Q: What does r2SCAN+rVV10 give for the 6-cation-layer unsupported (112) slab of anatase TiO2 (space group I41/amd) (at -2% biaxial strain, bare) (remark: not checked against measurements; these methods wrongly put other TiO2 phases below rutile)?
A: The energy relative to the bulk rutile (P42/mnm) phase without strain is 381.8 meV per cation and the energy of the equally strained crystal that it was cut from relative to the bulk rutile (P42/mnm) phase without strain is 15.8 meV per cation.